r²SCAN + SOC predicts that conduction electrons in K2PdBr4 (potassium palladium bromide) in P4/mmm, tetragonal has a Seebeck coefficient at 300 K and a carrier concentration of 1e+18 cm⁻³ of -522 uV/K, a Seebeck coefficient at 300 K and a carrier concentration of 1e+19 cm⁻³ of -326 uV/K, a Seebeck coefficient at 300 K and a carrier concentration of 1e+20 cm⁻³ of -148 uV/K and a Seebeck coefficient at 300 K and a carrier concentration of 1e+21 cm⁻³ of -40 uV/K.